| crystal | symmetry | system | functional | remark | result |
|---|---|---|---|---|---|
| Cu at the (11-21)[1-100] symmetric tilt grain boundary in hcp Ru | - | substituting for Ru, 1.19 solute atoms per nm² | r²SCAN | - | shortest Cu-Ru distance 2.53 Å; Bader charge of the Cu solute 0.06 e; expansion normal to the boundary, relative to the clean one -0.01 Å |
| freestanding (-111)-oriented monoclinic HfO2 (P21/c) thin film with a thickness of 6 cation layers | - | bare, doped with 2 In for Hf and 1 O vacancy per 44 Å² cell, dopants in the outermost cation layer | r2SCAN+rVV10 | not checked against measurements; the k-mesh can miss a band edge | ionisation energy (face near the dopants) 6.22 eV; ionisation energy (far face) 6.84 eV; electron affinity (face near the dopants) 3.33 eV; electron affinity (far face) 3.95 eV; theoretical band gap (counting any surface states) 2.89 eV |
| amorphous InGaZnO4 of low density (5.53 g/cm³) | - | O atom (neighbours Ga at 1.90 Å (which has 5 O), Zn at 2.03 Å (5 O), In at 2.11 Å (3 O), Ga at 2.30 Å (5 O); 4.08 Å from the defect) at an O vacancy holding one H (charge 0; as H on metal; the missing O was bonded to 2 In, 1 Ga and 1 Zn; nearest metals Zn at 1.6 Å, In at 2.1 Å, In at 2.7 Å, Ga at 3.2 Å and Zn at 3.5 Å) | r²SCAN | not checked against measurements; a learned potential made the glass; this form is never the stable one in HSE06 | isotropic ¹⁷O hyperfine coupling -26.5 MHz; principal ¹⁷O hyperfine value (smallest in size) -15.0 MHz; principal ¹⁷O hyperfine value (middle in size) -15.2 MHz; principal ¹⁷O hyperfine value (largest in size) -49.3 MHz |
| L12 TaRh3 | Pm-3m | r2SCAN structure | r²SCAN | - | ballistic conductance per area (across the (001) plane) 0.765 ×10¹⁵ S/m²; ballistic conductance per area (across the (110) plane) 0.737 ×10¹⁵ S/m²; ballistic conductance per area (across the (111) plane) 0.750 ×10¹⁵ S/m² |